crystal & case & theory & remark & segregation energy relative to a substitutional site in bulk W (negative = favorable segregation) [eV] \\
\hline
sigma-9 (114)[1$\bar{1}$0] symmetric tilt grain boundary in bcc W containing Ta & W substitutional site, 2.9 Å off the boundary plane, 1 solute/0.85 nm² & r2SCAN & this method missed its lab check & 0.06 \\